DFT results

Task: estimate the r2SCAN result for a neutral Ge vacancy (site 5 of 12) in SnGe6Si (Cm) (32-atom cell).
Answer: mean outward relaxation of the nearest neighbours around the defect -0.233 angstrom and largest host-atom relaxation distance 0.668 angstrom

Q: What does HSE06 give for Zn at the In position in pyrochlore In$_{2}$Si$_{2}$O$_{7}$ (1 in every 8 substituted) (remark: doubtful: it includes the strain energy of another functional's geometry)?
A: The ΔE$_{sub}$ is 2.23 eV.

Q: What does r2SCAN+D3(BJ)-ATM give for the (100) surface plane of intermetallic RuIrCu (P4/nmm) (film 10.7 angstroms in thickness)?
A: The D(E) averaged from about 0.2 eV below to about 0.2 eV above E$_{F}$ is 0.892 states/eV per atom.

Task: estimate the PBE0 result for InGaAsSb (P3m1).
Answer: computed bandgap 1.12 eV

Q: What does HSE06 give for Pd substituting for Ta in double perovskite Sr2AlTaO6 (Fm-3m) (1 in 4)?
A: The computed widest band gap in the vicinity of the Fermi level is 3.326 eV, the computed ε(lowest unoccupied) − ε(highest occupied) is 0.000 eV, the total magnetic moment per cell is 1 Bohr magnetons and the highest spin magnetic moment among all atomic sites is 0.070 Bohr magnetons.

Q: What does HSEsol give for the (110) surface plane of L-Mg$_{2}$NF (film 4.4 angstroms in thickness)?
A: The E$_{vac}$ − E$_{VBM}$ is 4.80 eV.

Q: What does r2SCAN+D3(BJ) give for a neutral Li interstitial in Ga5BAs6 (Cm) (72-atom cell, from the pure elements) (remark: doubtful)?
A: The E$_{form}$ is 0.08 eV.

Task: estimate the r2SCAN+rVV10 result for PdPtSe$_{2}$O$_{6}$ (P$\bar{1}$).
Answer: incompressibility 29 GPa

Task: estimate the HSE12s result for a neutral H interstitial in Hf$_{2}$N (hafnium nitride) (Pnnm) (24-atom host supercell).
Answer: D(E) averaged from about 0.4 eV below to about 0.4 eV above E$_{F}$ 0.313 states/eV per atom

Q: What does HSE06 give for the (110) surface of MgZnS2 (Pmn21) (10.1 Å film)?
A: The surface energy is 0.48 J/m².

Task: estimate the PET-MAD-S 1.6 (machine-learned potential) result for the (110) surface plane of intermetallic AuCu$_{4}$ (I4/mmm) (film 5.8 angstroms in thickness).
Answer: surface energy 1.51 J/m²
When Cu0.8Au0.2 (alloy) is measured, the mean surface energy is 1.16 J/m² (1123 K).

Task: estimate the HSE06 result for Ge on a lattice site in BC8 Si (1 in every 64 substituted) (remark: doubtful).
Answer: computed ε(lowest unoccupied) − ε(highest occupied) 0.102 eV